Simulation summary

When v(In) (q = 0) in InN2Sc [R-3m] (pure-element reservoirs, 28-atom supercell) is calculated with DFT-r2SCAN (remark: doubtful: it includes the strain energy of another functional's geometry), the E_f is 5.20 eV. We ran DFT-PBE on Mg(Zn) (q = 0) (site 2 of 2) in MgO6Zn5 [P31m] (pure-element reservoirs, 36-atom supercell) and found that its E_f is -2.47 eV. When a neutral Te vacancy (next to 3 Ge and 3 Sc) in Ge2Sc2Te5 [P-3m1] (36-atom cell, from the pure elements) is calculated with r2SCAN+rVV10, the E_f is 2.64 eV. When a neutral O vacancy (site 2 of 2) in BaO2 [Pnma] (24-atom cell, O-rich) is calculated with PBE+D3(BJ) (remark: doubtful: it includes the strain energy of another functional's geometry), the E_f is 0.70 eV. We ran rev-vdW-DF2 on Bi(Si) (q = 0) in BiCa6N2Si [Fm-3m] (pure-element reservoirs, 40-atom supercell) (remark: doubtful: it includes the strain energy of another functional's geometry) and found that its E_f is -2.18 eV. We ran MACE-MPA-0 (machine-learned potential) on v(O) (q = 0) in calcite calcium carbonate (pure-element reservoirs, 30-atom supercell) and found that its E_f is 5.44 eV. When a neutral Zn vacancy in wurtzite ZnO [P63mc] (36-atom cell, Zn-rich) is calculated with DFT-PBEsol, the E_f is 5.45 eV. We ran MACE-MPA-0+D3(BJ) (machine-learned potential) on a neutral In vacancy (site 3 of 4) in In4GaAs5 [Cm] (30-atom cell, from the pure elements) and found that its E_f is 2.22 eV. We ran DFT-r2SCAN on Se(i) (q = 0) in copper diselenide [Pnnm] (24-atom supercell, Se-rich conditions) (remark: doubtful: it includes the strain energy of another functional's geometry) and found that its E_f is 2.91 eV. When a neutral C-on-Si antisite in SnSi2C3 [Imm2] (30-atom cell, from the pure elements) is calculated with SevenNet-0 (machine-learned potential), the E_f is 4.06 eV. We ran DFT-PBE on Ti(Si) (q = 0) (site 4 of 4) in C2SiTi [P3m1] (pure-element reservoirs, 48-atom supercell) (remark: doubtful: it includes the strain energy of another functional's geometry) and found that its E_f is 0.04 eV. We ran DFT-r2SCAN on v(Se) (q = 0) (site 3 of 7) in SSe7W4 [P3m1] (pure-element reservoirs, 36-atom supercell) (remark: doubtful: it includes the strain energy of another functional's geometry) and found that its E_f is 2.84 eV. We ran LAK on v(Ge) (q = 0) in germanium nitride [I-43d] (28-atom supercell, N-rich conditions) (remark: doubtful: it includes the strain energy of another functional's geometry) and found that its E_f is 7.41 eV. When Li(As) (q = 0) in AsLiMn [P4/nmm] (pure-element reservoirs, 24-atom supercell) is calculated with PET-OMat-S (machine-learned potential), the E_f is 3.31 eV. We ran MACE-MPA-0 (machine-learned potential) on v(Sn) (q = 0) in perovskite barium stannate (pure-element reservoirs, 40-atom supercell) and found that its E_f is 9.22 eV. We ran PET-OMat-S+D3(BJ) (machine-learned potential) on v(Ca) (q = 0) in dicalcium germanide [I4/mmm] (in-plane strain: +1.5% biaxial, plane: (001), cell size: 24 atoms, μ_Ca at the Ca-rich limit) and found that its E_f is 2.85 eV. When v(Cd) (q = 0) in CdPtY [I4mm] (pure-element reservoirs, 27-atom supercell) is calculated with DFT (LDA) (remark: doubtful: it includes the strain energy of another functional's geometry), the E_f is 0.41 eV. When v(C) (q = 0) (site 1 of 4) in C4MoSi3 [P3m1] (pure-element reservoirs, 32-atom supercell) is calculated with DFT-r2SCAN, the E_f is 0.86 eV. We ran DFT-PBEsol on a neutral I vacancy in γ-CuI [F-43m] (32-atom cell, Cu-rich) and found that its E_f is 2.09 eV. When Al(P) (q = 0) (next to 1 Al and 3 In) in Al2InP3 [P3m1] (pure-element reservoirs, 24-atom supercell) is calculated with DFT-PBE (remark: doubtful), the E_f is 2.69 eV. When v(Si) (q = 0) in β-silicon nitride [P63/m] (28-atom supercell, Si-rich conditions) is calculated with DFT-PBEsol, the E_f is 11.92 eV. We ran MACE-MPA-0 (machine-learned potential) on v(Ni) (q = 0) (site 2 of 4) in CoNi4Si4Ti3 [Pm] (pure-element reservoirs, 24-atom supercell) and found that its E_f is 2.15 eV. When v(W) (q = 0) (site 2 of 2) in MoNbS8W2 [Pmm2] (pure-element reservoirs, 24-atom supercell) is calculated with PET-OMAD-S (machine-learned potential) (remark: doubtful: it includes the strain energy of another functional's geometry), the E_f is 6.41 eV. We ran r2SCAN+D3(BJ) on a neutral N vacancy (site 1 of 4) in In3GaN4 [R3m] (32-atom cell, from the pure elements) and found that its E_f is 1.75 eV.